Calculated properties

(111) cleavage through a layer of substitutional Ni on Ir sites in Ir (space group Fm-3m) (3.91 Ni atoms/nm² (1 per 4 primitive surface cells), charge-neutral supercell, cleaved between atomic layers 2.22 Å apart, Ni on the relaxed cleavage surface) was studied in r2SCAN meta-GGA (remark: r2SCAN probably overstates the clean faces' magnetism), where its work function Φ (of the face with Ni) equals 5.3 eV. Within HISS, an O vacancy with added 2 F near the interface of SiO2 on Si0.75Ge0.25(001) strained to Si (1.8 angstroms inside the SiO2 (amorphous) from interface 1) (remark: one site in one model; shallow levels aren't counted; its depth differs with its charge) is found to have a lowest-energy charge state over the entire Si0.75Ge0.25 bandgap of 0.00 e. Within HISS, the (H_i + O_i) complex in β-Ga2O3 (space group C2/m) (total magnetic moment 1 μB for q = 0 and 0 μB for q = -1, metastable configuration at q = -1) (remark: one charge is never the lowest (negative U)) is found to have a configuration coordinate displacement ΔQ for the 0/-1 transition of 4.05 amu^½ Å and a largest atom displacement on changing charge state, 0/-1 of 0.37 Å. layered hexagonal (held flat) AlN with Ga on 16.7% of the cation sites and Gd on 16.7% of the cation sites (stress-free, one quasi-random Al32Ga8Gd8N48 cell) was studied in DFT (PBEsol) (remark: not checked against measurements), where its a equals 3.438 Å and its lattice constant c equals 4.412 Å. The (Si_Hf + Ta_Hf) complex in ferroelectric orthorhombic HfO2 (charge -2, spin 1/2, about C1 symmetry, nucleus: Si with 3 O at 1.75 to 1.83 Å, part of the defect, 3.6 Å from the atom with the most spin) was studied in PBEsol on HSE06 geometries (remark: the electron may be partly the host's own), where its N↑ − N↓ in the atom's Voronoi cell equals 0.003 electrons. The band of the bend of OH bonded to three Zn (mixed with the bend of OH bonded to Mo and Zn; Mo-O stretch of OH bonded to Mo and Zn; the lower in wavenumber of 2 such; one mode per cell) at the reacting site after the step O-H* + MoO2Cl2 → O-MoO2Cl* + HCl on hydroxylated wurtzite ZnO(0001), with 5.6 bridging OH per nm² (1.1 nm² cell) was studied in r²SCAN+rVV10 (remark: such values missed their lab check in r2SCAN+rVV10; the slab has an unscreened polarization field; the product may have lower forms), where its harmonic vibrational wavenumber ν̃ equals 502 cm⁻¹. An O atom (bonded to 1 In and 2 Ga; 1.86 Å from the defect) at interstitial H (charge +1; as a hydroxyl; nearest metals Ga at 2.4 Å, Ga at 2.4 Å, Ga at 2.7 Å, In at 3.1 Å and Ga at 3.1 Å) in amorphous In-Ga-Zn oxide (In:Ga:Zn = 1:4:1) was studied in r2SCAN meta-GGA (remark: such values missed their lab check; a learned potential made the glass), where its ¹⁷O QCC (C_Q) equals 4.30 MHz and its ηQ equals 0.50. The ligand transfer O* + COCl2 → O-COCl* + Cl*, which hands Cl to a top Al atom (originally bonded to 3 O) on bare amorphous Al2O3 (1.11 nm² cell) was studied in r²SCAN+rVV10 (remark: not checked against measurements; one patch of a glass that a learned potential made; the ligand ends on another atom), where its reaction energy relative to the separated reactants equals -2.23 eV. The Ni_Zn defect in ordered inverse spinel Zn2SnO4 (space group P4_122) (lattice site of multiplicity 4 and Wyckoff letter a, bonded to 6 O, bond lengths averaging 2.13 Å) was studied in HSE06 hybrid DFT (remark: less sure for a partly filled d or f shell; the host's gap may be too narrow; this method missed its lab check), where its (2+/+) thermodynamic transition level above the valence band edge equals 0.42 eV, its (2+/+) thermodynamic transition level below the conduction band edge equals 2.89 eV, its (+/0) thermodynamic transition level above the valence band edge equals 0.97 eV and its donor ionization energy (+/0) equals 2.34 eV. An O atom (bonded to 1 In and 2 Ga; 2.60 Å from the defect) at interstitial H (charge -1; as H on metal; nearest metals Ga at 1.6 Å, Ga at 1.7 Å, Ga at 2.7 Å, Ga at 3.1 Å and Ga at 3.1 Å) in amorphous In-Ga oxide (In:Ga = 1:5) was studied in HSE06 on r²SCAN geometries (remark: such values missed their lab check; a learned potential made the glass; usually not the lowest form at this charge), where its ¹⁷O QCC (C_Q) equals 5.80 MHz. Within LAK with a full core hole on r²SCAN geometries, an O atom (neighbours Ga at 1.87 Å (which has 5 O), Ga at 1.88 Å (3 O), In at 2.08 Å (5 O); 2.57 Å from the defect) at an O vacancy (charge 0; the missing O was bonded to 1 In and 2 Ga; nearest metals Ga at 1.6 Å, Ga at 1.6 Å, In at 2.9 Å, Ga at 3.1 Å and Zn at 3.1 Å) in amorphous In-Ga-Zn oxide (In:Ga:Zn = 1:2:1) (1 eV broadening, energy scale calibrated to ZnO's measured peak) (remark: such values missed their lab check; a learned potential made the glass) is found to have an O K-edge onset energy (σ = 0.25 Mb) of 532.13 eV, a spectral centroid Ec of the oxygen K-edge absorption in the range 528 to 548 eV of 538.51 eV, a photon energy of the 1st of 3 absorption maxima at the oxygen K edge of 535.2 eV, an O K-edge NEXAFS peak energy (2nd peak out of 3) of 537.7 eV and an O K-edge absorption peak energy (3rd of 3 peaks) of 545.6 eV. Within r²SCAN+rVV10, a C monomer on Pd(100) (remark: not checked against measurements; the slab's magnetism may be an artefact) is found to have an adsorption energy relative to the free atom (negative = bound) of -7.935 eV. Within DD-PBE0 on HSE06 geometries, the Pd_In defect in bixbyite In2O3 (charge 0, spin 1/2, on the In site with 6 O at a mean 2.18 Å, about Ci symmetry, nucleus: In with 6 O at 2.12 to 2.23 Å, 3.81 Å from the atom with the most spin, mean of 2 alike) (remark: the isotropic part lacks core polarization) is found to have an isotropic part of the ¹¹⁵In hyperfine interaction of 7.59 MHz and an anisotropic ¹¹⁵In hyperfine interaction constant b (A∥ = a + 2b) of 0.41 MHz. An O atom (bonded to 3 In and 1 Zn; to 3 In without the defect; 2.82 Å from the defect) at interstitial H (charge -1; as H on metal; nearest metals Zn at 1.7 Å, In at 1.8 Å, Ga at 2.8 Å, In at 3.3 Å and In at 3.4 Å) in amorphous In-Ga-Zn oxide (In:Ga:Zn = 4:1:1) was studied in r2SCAN meta-GGA (remark: not checked against measurements; a learned potential made the glass; usually not the lowest form at this charge; without the cell's charged background, about 0.2 eV higher per unit of positive charge; with the core hole its sign may differ), where its O 1s binding energy shift in the initial-state approximation, relative to the O mean in the pristine film equals -0.61 eV and its O 1s binding energy shift without final-state effects, relative to the same atom in the absence of the defect equals -0.11 eV. Within DD-r²SCAN, the (Al_Ga + F_i) complex in InGaZnO4 (space group P2/m) (cation-ordered structure, total magnetic moment 3 μB for q = +2 and 2 μB for q = +1) (remark: the same atoms are lower as another defect) is found to have a (2+/+) thermodynamic transition level above the valence band edge of 0.67 eV and a (2+/+) thermodynamic transition level below the conduction band edge of 3.41 eV. gaseous Si2H6 (name: disilane) was studied in G0W0@ωB97X-D3(BJ)//ωB97X-D3(BJ), where its binding energy of occupied level 1, counted from the highest, with levels of like energy grouped equals 10.8 eV, its binding energy of occupied level 2, counted from the highest, with levels of like energy grouped equals 12.4 eV, its binding energy of occupied level 3, counted from the highest, with levels of like energy grouped equals 13.1 eV, its binding energy of occupied level 4, counted from the highest, with levels of like energy grouped equals 17.2 eV and its binding energy of occupied level 5, counted from the highest, with levels of like energy grouped equals 18.9 eV.